baria (10-10) surface in No. 194, 15.6 Å thick film
functional: DFT (PBEsol)
surface energy per unit area: 0.47 J m-2

PtAuBi2 in R-3m, neutral Au vacancy, 28-atom cell
functional: DFT (PBEsol)
average DOS within approximately ±0.4 eV of the Fermi level: 0.439 states/eV per atom

Hf<sub>6</sub>Zn<sub>7</sub> (10-11) surface in No. 166, 8.8 Å thick film
functional: vdW-DF2
work function: 3.37 eV

Co<sub>4</sub>Pt<sub>4</sub>Ni in No. 139
functional: EAM (force field)
bulk modulus B: 221 GPa

Zn<sub>6</sub>Se<sub>4</sub>TeS in No. 21
functional: evGW0@r2SCAN
computed band gap E<sub>g</sub>: 2.70 eV

Si<sub>2</sub>OSe<sub>3</sub> in No. 12
functional: rVV10
atomic volume: 24.2 Å3/atom

La5Ag4Al in P4/mmm, Si substituting for Al, 1 in 4
functional: DFT (PBEsol)
average DOS within approximately ±0.4 eV of the Fermi level: 0.968 states/eV per atom

InAl4P3Sb2 in R3m, (11-20) surface, 4.1 Å film
functional: r2SCAN meta-GGA
ionisation energy: 5.75 eV